When substitutional Cu on the N site (CuN) in trigonal Nb$_2$N (P-31m, trigonal) (energetically preferred site among the inequivalent ones) is calculated with DFT (r2SCAN) (remark: not checked against measurements), the Cu impurity formation energy, referenced to bulk Cu and N$_2$ is 6.09 eV.
When orthorhombic La$_3$Pd$_4$Si$_4$ (Immm, orthorhombic) (r2SCAN-optimized geometry with lattice parameters a < b < c) is calculated with r²SCAN + Boltzmann transport with a constant mean free path (remark: this method missed its lab check; so anisotropic that a polycrystal's value can lie far from the mean), the low-field Hall coefficient R$_0$ for H ∥ a at T = 295 K is 3.60 ×10⁻¹⁰ m³/C, the ordinary Hall effect (OHE) coefficient in a weak b-axis magnetic field at 295 K (negative for electrons) is 1.10 ×10⁻¹⁰ m³/C, the 295 K low-field ordinary Hall coefficient (B along c, electrons negative, holes positive) is -0.774 ×10⁻¹⁰ m³/C and the 295 K ordinary Hall coeff. (low field, avg. over directions, − for electrons, + for holes) is 1.31 ×10⁻¹⁰ m³/C.
We ran ωB97X-D3(BJ) on gaseous MoO2HCl⁻ (doublet, anion of: chlorohydridodioxomolybdenum) and found that its largest angle subtended at Mo by H and O is 106 ° and its angle O-Mo-O is 119 °.
We ran HSE06 on r²SCAN geometries on a Ga atom (bonded to 4 O; 3.71 Å from the defect) at interstitial H (charge -1; as H on metal; nearest metals In at 1.8 Å, In at 1.9 Å, Ga at 2.8 Å, Ga at 3.0 Å and Ga at 3.7 Å) in amorphous In-Ga oxide (In:Ga = 3:1) (remark: such values missed their lab check; a learned potential made the glass; usually not the lowest form at this charge) and found that its ⁷¹Ga QCC (C_Q) is 16.5 MHz.
When the reaction [C4H9O3P]H* + Hf(MeCp)2Me(OMe) → [C4H9O3P]Hf(MeCp)2(OMe)* + CH4 (Hf(MeCp)2Me(OMe) = methoxo(methyl)bis(methylcyclopentadienyl)hafnium) at a full inhibitor layer of butylphosphonic acid (bound by BuPO3H2 + OH* → PC4H10O3* + H2O; 3.4 per nm²) on a-SiO$_2$ with an OH site density of 4.1 sites/nm² (1.45 nm² supercell) is calculated with r²SCAN+rVV10 (remark: one patch of a glass that a learned potential made; the slab has a lower form), the partial charge of the reacting H atom at the transition state from Bader analysis is 0.66 e, the partial charge of the reacting O atom at the transition state from Bader analysis is -1.46 e, the partial charge of the reacting Hf atom at the transition state from Bader analysis is 2.36 e and the partial charge of the reacting C atom at the transition state from Bader analysis is -0.48 e.
We ran DFT (r2SCAN) on an O atom (bonded to 2 Ga and 1 Zn; 3.70 Å from the defect) at interstitial H (charge -1; as H on metal; nearest metals In at 1.8 Å, In at 2.6 Å, In at 3.2 Å, In at 3.4 Å and Ga at 3.4 Å) in non-crystalline In–Ga–Zn oxide with [In]:[Ga]:[Zn] = 1:2:1 (remark: not checked against measurements; a learned potential made the glass; usually not the lowest form at this charge; without the cell's charged background, about 0.2 eV higher per unit of positive charge; with the core hole its sign may differ) and found that its ΔE$_B$(O 1s, initial state) with respect to the pristine-film O average is 0.30 eV and its initial-state O 1s core-level binding energy shift relative to the same atom in the defect-free structure is -0.06 eV.
We ran r²SCAN ΔSCF on r²SCAN+rVV10 geometries on a surface Ta atom (bonded to 5 N, and to Si of the adsorbate; 0.6 Å below the adsorbate-free surface's top heavy atom) beside reacted SiMe3Cl (split into C3H9Si (on Ta) and Cl (on Ta)) on clean, distorted cubic TaN(100) surface (0.65 nm⁻² coverage) (remark: its lab check passed, but had no case like this; the thin slab distorts; the surface is metastable, as it has a lower form; the slab is probably too thin, so it may be 0.4 eV off; its calibration, in a metal, may not carry over; other products may be lower) and found that its Ta 4f7/2 core-level binding energy (CLBE, Fermi-level reference, aligned to one measured peak) is 23.69 eV.
We ran RPBE//r²SCAN+rVV10 on the reaction CoCp(CO)2 → C7H4CoO2* + H* (by C-H scission; CoCp(CO)2 = dicarbonyl(cyclopentadienyl)cobalt) on pristine Ru(0001) (1.01 nm² supercell) (remark: r2SCAN+rVV10 missed its lab check on barriers; a lower path may exist) and found that its activation barrier from the adsorbed state is 0.86 eV and its transition-state energy referenced to the reactants at infinite separation is -0.43 eV.
When a surface Cu atom (bonded to 9 Cu, and to N of the adsorbate; 0.1 Å above the adsorbate-free surface's top heavy atom; one of 2 alike) beside intact adsorbed NF2 on bare Cu(111) (coverage 1.14 per nm²) is calculated with r²SCAN+rVV10, the min. Cu-Cu bond distance is 2.48 Å, the maximum bond distance r$_{max}$(Cu–Cu) is 2.64 Å and the Cu–N bond length to the adsorbate is 1.95 Å.
When the gas-phase reaction GaMe2Br → GaMe2 + Br is calculated with a collision-limit estimate on CCSD(T)//PBE0-D3(BJ) (remark: not checked against measurements), the log10 of the upper limit to the high-pressure-limit rate constant (s⁻¹) at 200 °C is -27.8, the log10 of the upper limit to the high-pressure-limit rate constant (s⁻¹) at 300 °C is -20.1 and the log10 of the upper limit to the high-pressure-limit rate constant (s⁻¹) at 400 °C is -14.6.
When the reaction NH* → H* + N* on Si-terminated NbSi2(10-12) is calculated with RPBE//rev-vdW-DF2 (remark: not checked against measurements; the surface itself rearranges), the Δ$_r$E for separately adsorbed species is 0.25 eV.
When Si on Al's site at the antiphase boundary on (111) in cubic Al$_3$Sc (Pm-3m, cubic) (shift vector (1/2)[1-10], taking its bulk site as zero) is calculated with r²SCAN (VASP) (remark: not checked against measurements), the site energy ΔE with a coordination shell of 8 Al and 4 Sc, 1.1 Å from the central plane of the planar defect is -0.143 eV, the site energy ΔE with a coordination shell of 9 Al and 3 Sc, 1.1 Å from the central plane of the planar defect is -0.009 eV, the site energy ΔE with a coordination shell of 4 Sc and 8 Al, 3.5 Å from the central plane of the planar defect is -0.143 eV and the site energy ΔE with a coordination shell of 4 Sc and 8 Al, 10.6 Å from the central plane of the planar defect is 0.003 eV.
When the reaction Zn-O + H2O → Zn-OH + H-O of one molecule with one Zn-O bond in amorphous InGaZnO4 (at one 2.05 Å bond picked for a low transition state, with the attacked Zn bonded to 4 O, and the leaving O to 2 Ga and 2 Zn at angles of 99°, 113° and 126° to the bond) is calculated with r²SCAN+rVV10 (remark: not checked against measurements; a learned potential made the glass; other bonds change too; the search is unsure in glasses with a metal), the encounter complex energy relative to the infinitely separated molecule and glass is -1.21 eV.
We ran transition-state theory with Eckart tunneling on CCSD(T)//ωB97X-D3(BJ) on the gas-phase abstraction NiCl2 + CH3 → NiCl + CH3Cl (remark: not checked against measurements; overstated, as the saddle lies below the reactants; its basis overbinds saddles with such heavy atoms, so the barrier is probably too low) and found that its log10 k at 100 °C (high-pressure limit, k in cm³ molecule⁻¹ s⁻¹) is -11.7, its log10 k at 200 °C (high-pressure limit, k in cm³ molecule⁻¹ s⁻¹) is -11.2, its log10 k at 300 °C (high-pressure limit, k in cm³ molecule⁻¹ s⁻¹) is -10.9 and its log10 k at 400 °C (high-pressure limit, k in cm³ molecule⁻¹ s⁻¹) is -10.7.
When Pd6 cluster on W(110) (not reacted with the substrate) is calculated with DFT (PBEsol) (remark: the same calculation in r2SCAN+rVV10 missed its lab check), the energy of the heaped or upright form less the flat-lying form is 1.86 eV.
We ran RPBE on the bcc Mo(110) / MnP-type PtSi(010) junction (listed from the bottom up, matched at 14:3 surface cells, strained by up to 2.1%, each crystal's close-packed rows turned from the last one's by 6°) (remark: the same calculation in r2SCAN missed its lab check; an idealized interface) and found that its W$_{adh}$, PtSi on Mo is 2.94 J/m².
We ran DFT (r2SCAN) on Ti impurity at the Σ5 (310)[001] symmetric tilt grain boundary in face-centered cubic Rh (on a Rh site at a distance of 1.8 Å from the grain boundary plane, 1 solute atom per 0.91 nm² of boundary) (remark: this method missed its lab check) and found that its solute binding energy relative to a substitutional site in bulk Rh, negative if bound is 0.05 eV.
When a Zr atom (bonded to 6 O at 2.01 to 2.29 Å; 2.2 Å from the defect's centre; 3.7 Å into the orthorhombic Hf0.5Zr0.5O2 from the interface) at an O vacancy (charge +1; spin moment 1 μB; 3.0 Å into the orthorhombic Hf0.5Zr0.5O2 from the interface) in a stack of interface model of orthorhombic Hf$_{0.5}$Zr$_{0.5}$O$_2$(100) on a-SiO$_2$ is calculated with HSE06 ΔSCF (remark: atoms' shifts narrowly missed their lab check; one small model of the interface; the alloy is an ordered stand-in; the mean of any spin-split line; includes a move of the unpaired electrons, which photoemission may not show), the core-level Zr 3d binding-energy shift (relative to the mean line inside the orthorhombic Hf0.5Zr0.5O2 without the defect) is -0.98 eV.
We ran HSE06 on r²SCAN geometries on an O atom (bonded to 1 In, 1 Ga and 1 Zn; to 1 In, 1 Ga and 3 Zn without the defect; 2.89 Å from the defect) at an O vacancy (charge +2; the missing O was bonded to 2 In and 2 Zn; nearest metals Zn at 1.7 Å, In at 2.6 Å, Ga at 3.0 Å, Zn at 3.1 Å and Zn at 3.2 Å) in non-crystalline In–Ga–Zn oxide with [In]:[Ga]:[Zn] = 1:1:2 (remark: such values missed their lab check; a learned potential made the glass; includes a lasting rearrangement of the glass) and found that its ¹⁷O quadrupolar coupling constant C_Q is 3.82 MHz.
We ran LDA on r²SCAN+rVV10 geometries on an isolated slab with 6 metal-atom layers built from bulk P42/nmc HfO$_2$ in the (110) orientation (NH$_3$ adsorbed on both surfaces at 1 per 26 Å² each, indexed to lattice parameters 3.6, 3.6 and 5.2 Å) (remark: not checked against measurements; the film left that phase as it relaxed, and what it became depends on the search) and found that its surface excess energy per unit area relative to the parent crystal and gaseous NH$_3$ at 0 K, averaged over both sides is 0.321 J/m² and its E − E$_{ref}$ (ref.: bulk monoclinic P21/c with isolated NH$_3$ at 0 K) is 201.5 meV per cation.
When adsorbed AlHCl on Mo(110) is calculated with r²SCAN+rVV10//rev-vdW-DF2 (remark: the same calculation in rev-vdW-DF2 missed its lab check; some starts fell apart, so it may be short-lived), the energy of formation from Al(s) and HCl(g) is -3.02 eV.
We ran r²SCAN+rVV10//rev-vdW-DF2 on the reaction PtF6(g) + 5/2 SiH4(g) → PtSi(s) + 3/2 SiF4(g) + 5 H2(g) (remark: this method missed its lab check, putting depositions too far uphill) and found that its reaction energy (electronic) is -18.63 eV, its Gibbs free energy change at 200 °C for gaseous reactants and products each at 1 bar is -20.15 eV, its Gibbs free energy change at 300 °C for gaseous reactants and products each at 1 bar is -20.44 eV and its Gibbs free energy change at 400 °C for gaseous reactants and products each at 1 bar is -20.75 eV.
We ran HSE06 on r²SCAN geometries on an O atom (bonded to 2 Ga and 1 Zn; 2.57 Å from the defect) at an O vacancy holding one H (charge +1; as H on metal; the missing O was bonded to 3 Ga; nearest metals Ga at 1.7 Å, Ga at 1.8 Å, Ga at 2.2 Å, Ga at 3.5 Å and Ga at 3.5 Å) in amorphous gallium zinc oxide with an atomic Ga:Zn ratio of 5:1 (remark: such values missed their lab check; a learned potential made the glass) and found that its ¹⁷O quadrupolar coupling constant C_Q is 4.24 MHz.
When acid hydrolysis of the Ga–N bond in the GaN cluster model GaCl$_2$(H$_2$O)-NH$_2$ by aqueous H$_3$O⁺ (hydrolytic pathway, 1 M etchant, 3 added explicit waters) is calculated with r²SCAN-D4/SMD//B3LYP-D4 (remark: this method missed its lab check; includes the metal's uptake of water; the metal may hold too few waters), the complexation free energy at 25 °C (reactant complex minus separated reactants) is 13.0 kJ mol⁻¹, the Gibbs energy of the transition state relative to the separated reactants (Ga-N breaks and H transfer, 25 °C) is 57.3 kJ/mol and the Gibbs free energy of the product complex relative to the separated reactants at 25 °C is -4.0 kJ mol⁻¹.
When tin-doped tetragonal-phase Hf$_{0.5}$Zr$_{0.5}$O$_2$ (P42/nmc), doping level 6.25% of cation sites (epitaxially strained to the (001) plane of the polar phase at -2% biaxial strain, in its own lowest-energy orientation, single Hf$_{15}$Zr$_{15}$Sn$_2$O$_{64}$ SQS) is calculated with r²SCAN+rVV10 (remark: not checked against measurements; the tetragonal cell is distorted, and is tetragonal only on average), the smallest pseudocubic lattice constant is 4.936 Å, the second-longest pseudocubic lattice parameter is 5.150 Å and the largest pseudocubic lattice parameter is 5.246 Å.
We ran rev-vdW-DF2 on the reaction Sc(acac)* → Sc* + acac* on Sc/Si-terminated ScSi(010) (axes c < a < b) (acac: acetylacetonate) (remark: the program warned about an electronic state) and found that its d$_{TS}$(Sc-C), breaking bond is 3.38 Å, its magnitude of the TS imaginary frequency with the slab atoms held fixed is 66 cm⁻¹, its net adsorbate charge at the transition state from Bader analysis is -0.77 e and its ΔE$_{ZPE}$‡ for the forward reaction is -0.04 eV.
When the reaction [C4H9S]* + Ru(EtCp)2 → EtCp* + [C4H9S]Ru(EtCp) (Ru(EtCp)2 = bis(ethylcyclopentadienyl)ruthenium) at a full inhibitor layer of butanethiol (bound by BuSH → C4H9S* + ½ H2; 5.6 per nm²) on bare TiN(100) slab (supercell area 1.78 nm², p$_{gas}$ = 10 Pa) is calculated with transition-state theory on optB88-vdW//r²SCAN+rVV10 (remark: not checked against measurements; from a constrained structure, not a true saddle; its electronic state is in doubt; the reference layer relaxed to a lower form; with estimated vibrations), the lg(k/s⁻¹) for the reaction starting from the adsorbed state, 250 °C is -60.4.
When gaseous Ta(NMe2)5⁻ (doublet, anion of: pentakis(dimethylamido)tantalum (PDMAT)) is calculated with ωB97X-D3(BJ) (remark: the ion is at best metastable), the shortest centre–ligand Ta–N bond distance is 2.053 Å, the max. central atom-ligand distance d(Ta-N) is 2.126 Å, the smallest ∠(N–Ta–N) is 89 ° and the maximum bond angle θ(N-Ta-N) is 174 °.
When the NiSi(010) surface step PH$_3$(ad) → PH$_2$(ad) + H(ad) (Ni/Si-terminated, cell edges b < a < c) is calculated with optB88-vdW//rev-vdW-DF2 (remark: not checked against measurements), the Δ$_r$E for separately adsorbed species is -0.66 eV.
We ran r²SCAN on r²SCAN+rVV10 geometries on a surface O atom (bonded to 2 Zr; accepting an H bond from O; 0.3 Å below the surface's top heavy atom; one of 4 alike) of hydroxylated monoclinic ZrO$_2$(001) surface (7.5 bridging OH/nm²) and found that its initial-state Bader charge of O (no core hole) is -1.24 e and its final-state Bader charge of O, including the core-hole charge is -0.76 e.
We ran r²SCAN+rVV10 on fluorinated α-Al$_2$O$_3$(0001) with a bridging F coverage of 15.3 per nm², in which 0.7 O per nm² have been replaced by 2 F each (1.37 nm² surface cell) (remark: a rebuilt layer, which a real surface needn't reach) and found that its vacuum-level shift ΔE$_{vac}$ from the unmodified surface, with the slab-interior potential as reference is -0.01 eV.
We ran HSE06 ΔSCF on r²SCAN geometries on a Zn atom (neighbours O at 1.86, 1.86 and 2.01 Å; nearest metal In at 3.02 Å; 2.51 Å from the defect) at an O vacancy (charge +2; the missing O was bonded to 3 In and 1 Zn; nearest metals In at 2.4 Å, In at 2.4 Å, In at 2.5 Å, Zn at 2.5 Å and Zn at 3.2 Å) in non-crystalline In–Ga–Zn oxide with [In]:[Ga]:[Zn] = 4:1:1 (remark: not checked against measurements; a learned potential made the glass; without the cell's charged background, about 0.2 eV higher per unit of positive charge) and found that its Zn 2p chemical shift in binding energy, referenced to the average of all Zn sites in the defect-free film is 0.38 eV.